DFT results

* CrTi2N3 [Immm, orthorhombic]: GGA-PBEsol compression modulus 291 GPa
* TiSiC2 [P3m1, trigonal]: GGA-PBE compression modulus 179 GPa
* CuCo3 [Pm-3m, cubic]: EAM (force field) compression modulus 167 GPa
* ordered In0.5Ga0.5Se [P63mc, hexagonal]: PBE+D3(BJ) compression modulus 28 GPa
* Al4NiPtCo2 [P4/mmm, tetragonal]: PET-OMat-S (machine-learned potential) compression modulus 172 GPa
* ordered LiZnAs0.25P0.75 [P-43m, cubic]: GGA-PBE compression modulus 61 GPa
* CrGaO3 [R3c]: MACE-MPA-0 (machine-learned potential) compression modulus 205 GPa
* HfSnCl8 [P2]: PBE+D3(BJ) compression modulus 11 GPa
* D03 NiFe3: GGA-PBEsol compression modulus 207 GPa
* Ge3C [P3m1, trigonal]: PET-OMat-S (machine-learned potential) compression modulus 81 GPa
* Ni4MgCaO8 [I-4, tetragonal]: SevenNet-0 (machine-learned potential) compression modulus 112 GPa
* SnSiGe4C6 [Cm]: PET-OMAD-S (machine-learned potential) compression modulus 172 GPa
* ordered WTaSe0.5S0.5Te3 [Pm, monoclinic]: MACE-MPA-0 (machine-learned potential) compression modulus 23 GPa
* BNbS4 [I41/amd, tetragonal]: MACE-MPA-0 (machine-learned potential) compression modulus 97 GPa
* WTa3Ge4Si4 [Cm, monoclinic]: MACE-MPA-0 (machine-learned potential) compression modulus 175 GPa
* Al2MgSe4 spinel: GGA-PBEsol compression modulus 69 GPa